We ran rigid-ion Morse (force field) on MgZnO₂ (P3m1, #156) (-0.5% [11̄00] uniaxial strain) and found that its volume is 11.8 Å³ per atom.